Calculated properties

Crystal, Symmetry, Method, Remark, Result
ordered Ge0.3Si0.7, #160, AM05, -, CBM effective mass 0.26 m0
BeHg2ZnTe4, #25, PBEsol, -, K_0 48 GPa
Y2C3N6, #12, r2SCAN, without LO-TO splitting, maximum zone-center phonon frequency (no LO-TO splitting) 2105 cm-1
AuAlS2, #122, TPSSh, -, theoretical direct band gap 1.638 eV
CsCu2VS4, #40, r2SCAN, -, ΔE_f -1.03 eV atom⁻¹
CrWMo2Pt8, #139, LDA, doubtful: it includes the strain energy of another functional's geometry, ΔE_f -0.31 eV atom⁻¹
Sr4N2HBr, #166, r2SCAN, -, unit-cell parameter a 3.873 angstrom; c-axis length 40.90 angstrom; mass density 4.307 g/cm^3; average nearest-neighbor distance 2.719 angstrom
TiCoCuAl, #47, PET-OMat-S (machine-learned potential), without LO-TO splitting, maximum zone-center phonon frequency (no LO-TO splitting) 336 cm-1